DFT results

1. Hf5Ga3 (space group P63/mcm): r2SCAN maximum atomic magnetic moment μ$_{max}$ 0.16 μ_B, saturation magnetic polarisation J$_s$ 0.06 T, spin polarization ratio at the Fermi energy (absolute value) 0.0 %, FM stabilisation energy against the most favourable competing order 5 meV per magnetic atom